With rev-vdW-DF2, we obtain for Pt–(cyclic C(CH2)CHCHCHCH) fragment on the Pt(111) surface (remark: an adsorbate's ring lies on the surface, and has nearly left its metal) a shortest bond from adsorbate Pt to surface Pt of 2.56 angstrom, a minimum bond length from adsorbed-species carbon to surface platinum of 2.09 angstrom, a d(Pt–C) in the adsorbate of 2.08 angstrom and a max. C-C bond length (adsorbate) of 1.51 angstrom.
Calculations on the point defect B_As in zincblende gallium arsenide [#216] (charge -2, Td symmetry, local vibrational mode: the only one, 3-fold degenerate) with r2SCAN yield a mode kinetic energy fraction on the defect B of 0.93.
With B3LYP-D4/C-PCM, we obtain for the first transition state in the aqueous cleavage of the Si-C bond of SiF3-CH2OH (a cluster model of a low-k film, as made or after a plasma) by acid hydrolysis with H3O⁺ (3 further explicit waters, etchant at 1 mol/L, associative path; at this point: Si-O forms and 2 H transfers) a length of the Si–C bond to the leaving group of 1.894 angstrom, an imaginary frequency magnitude of 826 cm⁻¹, a Si···O distance for the bond being formed of 1.919 angstrom and an angle between the forming bond and the leaving-group bond of 86 deg.
With rev-vdW-DF2, we obtain for an ordered monolayer of the phosphonic acid C2H7O3P (R-PO(OH)2 → RPO3H* + ½ H2, R = ethyl) on bare RuAl(110) surface (surface density 3.19 molecules per nm², 2 in each cell) (remark: r2SCAN+rVV10's magnetism here may be an artefact) an average number of bonds to the surface of 2 per molecule, a mean bond length between adsorbate O and surface Al of 1.90 angstrom and a mean bond length between adsorbate O and surface Ru of 2.22 angstrom.